First-principles data

| formula | symmetry | case | functional | remark | surface energy per unit area [J/m²] |
|---|---|---|---|---|---|
| orthorhombic PbAgI₃(041) surface | Cmc2₁, no. 36 | - | r2SCAN+rVV10 | - | 0.20 |
| monoclinic CsAsTe₂(120) surface | P2₁/c, no. 14 | - | r2SCAN+rVV10 | - | 0.25 |
| tetragonal BiSnGa(105) surface | I4mm, no. 107 | - | r2SCAN+rVV10 | - | 0.48 |
| orthorhombic Ge₂N₃H(110) surface | Cmc2₁, no. 36 | - | r2SCAN meta-GGA | - | 1.36 |
| rhombohedral GaHgSbTe(011̄8) surface | R3m, no. 160 | - | r2SCAN meta-GGA | - | 0.33 |
| orthorhombic CoZrP(013) surface | Pnma, no. 62 | no spin | r2SCAN+rVV10 | - | 2.42 |
| tetragonal TlLiTe(103) surface | P4/nmm, no. 129 | - | r2SCAN+rVV10 | - | 0.34 |
| tetragonal Pb₄NaS₅(100) surface | I4/m, no. 87 | - | r2SCAN+rVV10 | - | 0.44 |
| orthorhombic Rh₃Te₂(130) surface | Cmcm, no. 63 | - | r2SCAN meta-GGA | - | 0.69 |
| hexagonal Al₁₂CaO₁₉(101̄3) surface | P6₃/mmc, no. 194 | - | r2SCAN+rVV10 | may be polar | 2.58 |
| Heusler FeCo₂Ge(211) surface | Fm3̄m, no. 225 | - | r2SCAN meta-GGA | - | 2.26 |
| orthorhombic CrBa₃O₆(010) surface | Cmc2₁, no. 36 | no spin | r2SCAN+U | - | 0.32 |